SrLaAlO₄ (space group I4mm, no. 107) by PBE => ΔE_f -3.21 eV per atom